DFT results

rhombohedral GdAl3 (R-3m, #166) by PBEsol → spin-resolved plasma frequency ωp (each spin) 2.5 eV, Fermi-level DOS for each spin direction 0.16 per eV per atom, λe-ph (spin-up and spin-down carriers, each) 0.23, λtr (each spin) 0.23
rhombohedral BiInSe3 (R3m, #160), electrons in the conduction band by r²SCAN + spin-orbit coupling (remark: The undoped crystal's own electrons and holes change the coefficient by 10 μV/K or more up to 10¹⁸ per cm³ at 600 K and up to 10¹⁹ at 900 K, and the second set's often at heavier doping and lower temperature too. Those values hang on the gap, and on giving electrons and holes the same relaxation time. r2SCAN usually makes a gap too narrow. HSE06 gives these bands a gap of 0.64 eV) → (S²σ/τ)_max at room temperature subject to abs(S) ≥ 100 μV/K 2.0 ×10¹⁰ W/(m K² s), (S²σ/τ)_max at T = 600 K subject to abs(S) ≥ 100 μV/K 22 ×10¹⁰ W/(m K² s)
monoclinic BaAg2SiTe3S (Cm, #8) by HSE06 + spin-orbit coupling → intrinsic σ/τ along the most conductive axis at 600 K 1.3e-05 ×10¹⁸ per Ω m s, intrinsic σ/τ along the most conductive axis at 900 K 0.0016 ×10¹⁸ per Ω m s, σ2/τ (undoped, 600 K) 1.2e-05 ×10¹⁸ per Ω m s, σ2/τ (undoped, 900 K) 0.0015 ×10¹⁸ per Ω m s, electrical conductivity divided by relaxation time (undoped, third-best conducting axis, 600 K) 9.2e-06 ×10¹⁸ per Ω m s, electrical conductivity divided by relaxation time (undoped, third-best conducting axis, 900 K) 0.0010 ×10¹⁸ per Ω m s
orthorhombic YCuMnTe3 (Cmcm, #63) by r²SCAN+rVV10 → phonon free energy Fph(50 K) 20 meV per atom, phonon free energy Fph(100 K) 14 meV per atom, phonon free energy Fph(200 K) -14 meV per atom, phonon free energy Fph(298 K) -53 meV per atom, phonon free energy Fph(600 K) -216 meV per atom, phonon free energy Fph(1000 K) -493 meV per atom
tetragonal Na5Nd4Ge4O16F (I-4, #82) by r2SCAN (remark: signs depend on the cell's orientation) → piezoelectric constant e14 -0.05 C m⁻², piezoelectric constant e15 -0.05 C m⁻², piezoelectric constant e31 -0.08 C m⁻², piezoelectric constant e36 -0.20 C m⁻²
rhombohedral GaAl2VO6 (R3, #146), 300 K by r²SCAN+U → a-axis phonon thermal conductivity κph 11 W/mK, κL along b 11 W/mK, lattice thermal conductivity along [001] 13 W/mK
orthorhombic BaYAuTeSe2 (Cmcm, #63), electrons in the conduction band by r²SCAN + spin-orbit coupling (remark: The undoped crystal's own electrons and holes change the coefficient by 10 μV/K or more up to 10¹⁸ per cm³ at 900 K, and the second set's often at heavier doping and lower temperature too. Those values hang on the gap, and on giving electrons and holes the same relaxation time. r2SCAN usually makes a gap too narrow. HSE06 gives these bands a gap of 1.43 eV) → maximum S²σ/τ at room temperature 7.4 ×10¹⁰ W/(m K² s), maximum S²σ/τ at 600 K 18 ×10¹⁰ W/(m K² s), maximum S²σ/τ at 900 K 29 ×10¹⁰ W/(m K² s)
tetragonal In2SeS2 (I41md, #109), electrons in the conduction band by r²SCAN + spin-orbit coupling → S (300 K, doping 1e+18 cm⁻³) -332 uV/K, S (300 K, doping 1e+19 cm⁻³) -150 uV/K, S (300 K, doping 1e+20 cm⁻³) -42 uV/K
monoclinic SrGeS2 (Pm, #6) by r2SCAN (remark: without LO-TO splitting) → highest Γ-point phonon frequency 347 cm^-1
monoclinic CuP3O9 (Cc, #9) by r²SCAN and HSE06 (remark: signs depend on the cell's orientation) → piezoelectric constant e11 0.15 C m⁻², piezoelectric constant e12 -0.06 C m⁻², piezoelectric constant e13 0.04 C m⁻², piezoelectric constant e15 -0.02 C m⁻², piezoelectric constant e24 -0.08 C m⁻², piezoelectric constant e26 0.05 C m⁻²
witherite (BaCO3) (Pnma) by r2SCAN → pressure coefficient of the highest-frequency mode 5.4 cm-1/GPa, Grüneisen parameter of the highest-frequency mode 0.18, lowest Grüneisen parameter among modes from 50 cm-1 upward -1.3, B0 50 GPa; vs measured: bulk modulus = 50.4 GPa (witherite, single crystal, 298 K, high-pressure X-ray diffraction)
triclinic CaFeF6 (P-1, #2) by HSE06 → high-frequency dielectric constant ε∞ 2.45, refraction index 1.56, birefringence Δn 0.042, sub-bandgap reflectance 0.048, electronic polarizability 8.57 Å³ per formula unit
Rb3Mn2Br2Cl5 (I4/mmm), at 300 K by r²SCAN+U+rVV10 → a-axis phonon thermal conductivity κph 1.1 W/mK, κL along b 1.1 W/mK, lattice thermal conductivity along [001] 0.55 W/mK
orthorhombic BaCu2Se2 (Pnma, #62) by r2SCAN → hole Fröhlich coupling constant 1.1, electron Fröhlich coupling constant 0.66
orthorhombic Cu2CdGeTe2Se2 (Fmm2, #42) by r²SCAN+rVV10 → Cu-projected mean phonon frequency 122 cm^-1, Cd-projected mean phonon frequency 95 cm^-1, Ge-projected mean phonon frequency 183 cm^-1, Te-projected mean phonon frequency 119 cm^-1, Se-projected mean phonon frequency 150 cm^-1
doubly ordered perovskite NaHoNiWO6, 600 K by r²SCAN+U → phonon thermal conductivity 2.4 W/mK, κL (isotopically pure) 2.4 W/mK, lattice thermal conductivity at a grain size of 100 nm 1.9 W/mK, lattice contribution to the thermal diffusivity 0.70 mm²/s, volumetric heat capacity at constant volume 3.42 MJ/(m³ K), heat-capacity-weighted anharmonic linewidth (% of frequency) 5.4